ordered RuBr1.5I1.5 [Amm2] (-1.2% (100) biaxial strain) was studied in PBE+D3(BJ), where its atomic volume equals 28 Å3/atom. ZnGaS2Cl [P2/m] was studied in LDA, where its atomic volume equals 19 Å3/atom.